Calculated properties

* the aqueous cleavage of the Ge-O bond of Ge(GeH3)(OH)2-OGeH3 (a cluster model of germanium's native oxide) by HF2⁻, 3 further explicit waters, etchant at 1 mol/L, associative path: ωB97M-V/C-PCM//B3LYP-D4 (remark: this method missed its lab check) ΔGRC relative to isolated reactants (T = 25 °C) 14.7 kJ mol⁻¹, free energy of the Ge–F bond-forming transition state TS1 relative to the isolated reactants at 25 °C 33.1 kJ mol⁻¹, Gibbs energy of the addition intermediate at 25 °C measured from the isolated reactants 22.1 kJ mol⁻¹, free energy of the second transition state (Ge–O bond breaking and hydrogen transfer) with respect to the isolated reactants at 25 °C 41.9 kJ mol⁻¹, ΔG of the product complex vs. separated reactants (25 °C) 27.0 kJ mol⁻¹
* freestanding (101)-oriented rutile GeO2 (P42/mnm) film 6 cation layers thick, in-plane lattice constants optimized, areas taken before relaxation, unpassivated: one-shot HSE06 on r2SCAN+rVV10 orbitals and geometries (remark: not checked against measurements; the k-mesh can miss a band edge) two-surface average ionization energy (IE) 8.80 eV, mean electron affinity of the two faces 5.62 eV, calculated energy gap (counting any surface states) 3.2 eV
* diffusion of the B interstitial or interstitialcy along the Σ5 (210)[001] symmetric tilt grain boundary in diamond-cubic Si, q = +1 e: r2SCAN (remark: not checked against measurements; no finite-size charge correction) energy barrier to migration along [001] 0.92 eV, energy barrier to migration along [1-20] 1.04 eV, lowest activation energy for migration along the boundary minus that in the bulk 0.19 eV
* zircon (ZrSiO4), interstitial hydrogen (H(i)), charge 0, spin 1/2, about C1 symmetry, nucleus: O with 1 Si at 1.61 Å and 2 Zr at 2.19 Å, 2.19 Å from the atom with the most spin: r2SCAN on HSE06 geometries (remark: this charge is never the stable one; in a test radical the isotropic part was over 25% off the all-electron value) ¹⁷O Fermi contact term 1.09 MHz, anisotropic part b of the ¹⁷O hyperfine interaction (A∥ = a_iso + 2b) -1.47 MHz
* activated complex in the gas-phase protolytic reaction between MoOCl3 and HCOOH that yields MoO(HCOO)Cl2 and HCl, reaction path with 2S+1 = 2: ωB97X-D3(BJ) magnitude of the imaginary vibrational frequency 194 cm^-1, net Hirshfeld charge on the first reactant moiety 0.08 e, Nα − Nβ on the first reactant fragment 0.96
* zincite (zinc monoxide), silver–vacancy complex (Ag(Zn)–Va(Zn)), charge 0, spin 1/2, about Cs symmetry, nucleus: Zn with 4 O at 1.94 to 2.01 Å, 2.01 Å from the atom with the most spin, mean of 2 alike: DD-PBE0 on HSE06 geometries (remark: the isotropic part lacks core polarization) isotropic hyperfine coupling constant of ⁶⁷Zn -16.6 MHz, axial hyperfine parameter b(⁶⁷Zn) (where A∥ = a + 2b) -1.51 MHz
* pristine Ir(111), band of the Mo-Cl stretch of Cl bonded to Mo (one mode per cell) at the reacting site before the step MoO2Cl* → MoO2* + Cl* (earlier: MoO2Cl2 dissociates at its bond to Cl), cell area 1.0 nm²: PBEsol (remark: not checked against measurements) per-cell infrared absorption intensity for light polarized normal to the surface 45 km/mol
* Al-doped CdTe (F-43m, 4.5×10²⁰ cm⁻³, 3.12% of Cd sites substituted), neutral dopants in a periodic supercell, lattice constants fixed at the undoped r2SCAN+rVV10 values, without SOC: TASK on r2SCAN geometries (remark: the same calculation in HSE06 missed its lab check; the sampled k-points may miss some valleys) εF − εv 2.825 eV, energy upshift ΔE of the fundamental absorption edge 0.952 eV, electron effective mass from the plasma frequency 0.403 m_0, Drude plasma frequency 1.24 eV
* Zn-S bond oxidation in an aqueous medium with H2O2 as the oxidizing agent (ZnS represented by a Zn(OH)(H2O)2-SH cluster), with 3 extra water molecules treated explicitly, 1 mol L⁻¹ etchant, oxidation via a multistep mechanism: ωB97M-V/C-PCM//B3LYP-D4 (remark: this method missed its lab check; the change with temperature is unreliable; probably too high, as this functional overestimates saddles with a long O-O bond; the metal has fewer neighbors than in many solids, so may react far more easily than its film; the metal may hold too few waters; ωB97M-V's barriers on metals are below measured ones) log10 of the per-bond transition state theory rate in s⁻¹ at 80 °C in 1 M etchant -6.8
* polar Pca2₁ phase of ZrO2 with 6.25 cat.% Pr and compensating vacancies on 1.56% of O sites, fully relaxed, one Zr30Pr2O63 SQS, uniform switching through the tetragonal P4_2/nmc structure: r2SCAN (remark: not checked against measurements) polarization reversal barrier 41.8 meV per formula unit, energy of the switched state referenced to the as-built state, dopants staying on the same sites 31.9 meV per formula unit, Ps along c (ΔP/2) 44.7 μC/cm²
* GeSe2 with an amorphous structure, one NH3 molecule, single-cell bottleneck, center-to-nearest-atom distance 2 Å in the pristine glass, closest approach 2.40 Å between H and Se, evaluated at the transition state: r2SCAN+rVV10 (remark: a learned potential made the glass; a lower path may be missing; the top is approximate, as no saddle converged) highest harmonic frequency of the guest (host atoms fixed) 3510 cm^-1, 2nd highest harmonic frequency from the guest-only partial Hessian 3460 cm^-1, 3rd highest guest harmonic frequency in the frozen-host approximation 3350 cm^-1, 4th highest harmonic normal-mode frequency of the gas species with the glass network fixed 1620 cm^-1, 5th highest harmonic normal-mode frequency of the gas species with the glass network fixed 1600 cm^-1, 6th highest harmonic normal-mode frequency of the gas species with the glass network fixed 1180 cm^-1
* hafnon (hafnium(IV) silicate), fluorine–titanium complex (F(O)–Ti(Hf)), 0 charge state, S = 1/2, symmetry close to Cs: DD-PBE0 on HSE06 geometries spin population summed over all F atoms 0.02 electrons, spin population summed over all Hf atoms 0.01 electrons, spin population summed over all O atoms 0.05 electrons, spin population summed over all Si atoms 0.00 electrons, spin population summed over all Ti atoms 0.92 electrons
* initially clean Al(100) surface with Cl at a coverage of 12.6 × 10¹⁴ cm⁻², recoil ejection of AlCl from the surface, kick along the outward normal to the group fragment of 1 Al and 1 Cl as a whole with ligands that it shared with its neighbours, which has 4 Al-Al and 1 Cl-Al bonds to the surface and whose Al lies 3.74 Å below the highest atom, 1.27 nm² cell at 0 K, one trajectory after a recoil of 5.922 eV: r2SCAN molecular dynamics largest displacement in the slab (as the fragment of 1 Al and 1 Cl comes clear) 1.97 Å
* amorphous InZnO_x (In/Zn = 5/1), In atom (bonded to 5 O; 3.49 Å from the defect) at an O vacancy holding two H (charge +2; as one H on metal and a hydroxyl; the missing O was bonded to 3 In; nearest metals In at 2.0 Å, In at 2.3 Å, In at 2.7 Å, Zn at 2.8 Å and In at 3.5 Å): r2SCAN (remark: such values missed their lab check, which had only other elements; a learned potential made the glass) indium-115 quadrupolar coupling C_Q -115 MHz, quadrupolar asymmetry parameter ηQ 0.74
* 4H-SiC in P63mc, Ti on Si's site next to a vacancy of Si, on the hexagonal site of Si and the quasi-cubic site of Si, net spin 2 μB at charge -2 and 1 μB at charge -3: r2SCAN (remark: such values missed their lab check) energy released on relaxing charge state -2 from the equilibrium geometry of charge state -3 to its own 0.34 eV, HR factor, q = -2, starting at the q = -3 geometry 6.5, ħω_eff, charge state q = -2, along the -2/-3 configuration coordinate 43 meV, energy released on relaxing charge state -3 from the equilibrium geometry of charge state -2 to its own 0.31 eV, HR factor, q = -3, starting at the q = -2 geometry 5.9, ħω_eff, charge state q = -3, along the -2/-3 configuration coordinate 42 meV
* the aqueous cleavage of the Si-O bond of Si(NH2)(OH)2-OSiH3 (a cluster model of silicon oxynitride) by HF with HCl, 3 further explicit waters, etchant at 1 mol/L, its parts already together, associative path: PBE0-D3(BJ)/SMD//B3LYP-D4 (remark: this method missed its lab check; the change with temperature is unreliable; probably overstates the barrier, as another protonated group would leave first) log10 of the reaction rate per bond in 1/s from the Eyring equation at 80 °C with the preassociated etchant complex at 1 M 6.6
* luzonite Ga0.75Al0.25As, barium on the gallium site (Ba(Ga)), ordered phase of the alloy, optimal growth conditions for incorporation, chemical potentials of -2.64 eV (Ba) and -0.75 eV (Ga) relative to their elemental references: r2SCAN with HSE06 band edges (remark: not converged with the cell's size; not checked against measurements) formation energy at the VBM for charge state +3 3.99 eV, formation energy at the VBM for charge state +2 3.45 eV, formation energy at the VBM for charge state +1 3.22 eV, formation energy at the VBM for charge state 0 3.46 eV, formation energy at the VBM for charge state -1 4.20 eV, E_form (EF at midgap) 3.37 eV
* the gas-phase protolysis VCl4 + CH3OH → V(CH3O)Cl3 + HCl: ωB97M-V//ωB97X-D3(BJ) (remark: this method missed its lab check on transition metals' reaction enthalpies) enthalpy of reaction at 298 K -25.9 kJ mol⁻¹, reaction free energy ΔG at 100 °C and 1 bar -26.3 kJ mol⁻¹, reaction free energy ΔG at 200 °C and 1 bar -26.2 kJ mol⁻¹, reaction free energy ΔG at 300 °C and 1 bar -26.1 kJ mol⁻¹, reaction free energy ΔG at 400 °C and 1 bar -26.2 kJ mol⁻¹
* w-aluminium nitride, boron–hafnium complex (B(Al)–Hf(Al)), charge -1, atom: N with 1 B at 1.67 Å, 2 Al at 1.89 Å and 1 Hf at 2.07 Å, 1.7 Å from the defect: PBEsol ΔSCF on r2SCAN geometries (remark: such values missed their lab check; the ground state's spin is unsure) N 1s core-level shift (CLS) referenced to the ideal bulk crystal -0.41 eV
* reaction [As(C4H3O6)(OH)3]⁻(aq) ⇌ [As(C4H2O6)(OH)3]²⁻(aq) + H⁺(aq), ligand, in any protonation state: L-tartrate: ωB97M-V/SMD//B3LYP-D4 with 12 explicit outer waters plus a DLPNO-CCSD(T) correction found without them (remark: the same calculation in ωB97M-V/SMD missed its lab check; the method's mean absolute error on like measurements is 1.9 log units) pKa (25 °C) 3.4
* anatase TiO2 (I41/amd) with F on 3.12% of the O sites (1.8×10²¹ cm⁻³), periodic array of neutral dopants, at the undoped r2SCAN lattice, no spin-orbit coupling: r2SCAN (remark: not checked against measurements) EF − EC 0.438 eV
* TiN in Fm-3m, (111) surface, 17.1 Å slab, with a stepped cut in a cell of 5.98 × 5.98 Å at 60°, on one of the slab's two faces, for the N atom 2.16 Å below the outermost atom: r2SCAN (remark: r2SCAN probably overstates the clean faces' magnetism) Bader effective charge Q -1.73 e, shortest nitrogen-titanium distance 2.007 Å
* gas-phase ligand exchange Ni(tmeda)Cl2 + Al(CH3)3 → Ni(tmeda)(CH3)Cl + Al(CH3)2Cl, tmeda: tetramethylethylenediamine: collision-limit rate theory on PBE0-D3(BJ)//ωB97X-D3(BJ) (remark: not checked against measurements; no saddle was found, and the real rate may be far lower; a ground state's spin is unsure) decadic logarithm of an upper limit on the reaction rate constant in cm³ per molecule per second at 100 °C in the high-pressure limit -12.9, decadic logarithm of an upper limit on the reaction rate constant in cm³ per molecule per second at 200 °C in the high-pressure limit -12.0, decadic logarithm of an upper limit on the reaction rate constant in cm³ per molecule per second at 300 °C in the high-pressure limit -11.4, decadic logarithm of an upper limit on the reaction rate constant in cm³ per molecule per second at 400 °C in the high-pressure limit -10.9
* monoclinic zirconium oxide, tantalum–vacancy complex (Ta(Zr)–Va(O)), charge 0, spin 1/2, on the O site with 4 Zr at a mean 2.21 Å, about C1 symmetry, nucleus: Zr with 6 O at 2.08 to 2.22 Å, 3.34 Å from the atom with the most spin: HSE06 (remark: hardly checked against measurements for such a metal; the isotropic part lacks core polarization) axial hyperfine parameter b of ⁹¹Zr (defined by A∥ = a + 2b) -2.56 MHz